{"compound": "a Si dangling bond (backed by three Si) with N in place of the Si near the interface of HfO2 on Si(001)", "system": "0.6 Å into the Si from interface 1, the upper (001) face of Si against HfO2", "method": "HSE06 hybrid DFT", "remark": "one site in one model; shallow levels aren't counted", "stable charge across the gap of Si [e]": 0.00}
{"compound": "oxygen vacancy near the Si2N2O/Si(001) interface", "system": "2.3 Å from interface 2 in a-Si2N2O, coordinated by 2 Si", "method": "HSE06 hybrid DFT", "remark": "one site in one model; shallow levels aren't counted", "stable charge across the gap of Si [e]": 0.00}
{"compound": "a Si dangling bond (backed by three O) with added Cl near the interface of SiO2 on Si(001)", "system": "3.1 Å into the amorphous SiO2 from interface 1", "method": "HSE06 hybrid DFT", "remark": "one site in one model; shallow levels aren't counted; a lower structure may be missing", "stable charge across the gap of Si [e]": 0.00}
{"compound": "Si dangling bond (backed by two Si and one O) with added H near the interface of HfO2/SiO2 on Si(001)", "system": "0.5 Å inside the Si from interface 4, where its bottom (001) surface meets SiO2", "method": "r2SCAN meta-GGA", "remark": "one site in one model; shallow levels aren't counted; a lower structure may be missing", "stable charge across the gap of Si [e]": 0.00}
{"compound": "H_i near the interfaces of the ZrO2/SiO2/Si(001) stack", "system": "1.0 Å into the Si from interface 1, the upper (001) face of Si against SiO2, bonded to 2 Si at charge +1, bonded to 1 Zr at charge -1", "method": "TASK", "remark": "one site in one model; shallow levels aren't counted; its depth differs with its charge", "stable charge across the gap of Si [e]": -1}
{"compound": "dangling bond on twofold Si-coordinated N with H added near the Si4O5N2/Si(001) interface", "system": "4.5 Å from interface 2 on the amorphous Si4O5N2 side", "method": "HISS", "remark": "one site in one model; shallow levels aren't counted; a lower structure may be missing", "stable charge across the gap of Si [e]": 0.00}
{"compound": "complex of H with a Si dangling bond (three Si neighbors) in the vicinity of the Si(001)/Al2O3 interface", "system": "at a depth of 0.9 Å in Si, measured from interface 1 between its upper (001) face and Al2O3", "method": "r2SCAN meta-GGA", "remark": "one site in one model; shallow levels aren't counted; a lower structure may be missing", "stable charge across the gap of Si [e]": 0.00}
{"compound": "dangling bond on an N atom bonded to two Si, near the Si3N4–Si(111) interface", "system": "3.1 Å from interface 2 on the amorphous Si3N4 side", "method": "HISS", "remark": "one site in one model; shallow levels aren't counted", "stable charge across the gap of Si [e]": -1}